Simulation summary

[DFT (LDA)] tolbachite (copper(II) chloride) (C2/m), atomically thin sheet, 2-layer: IP = 6.85 eV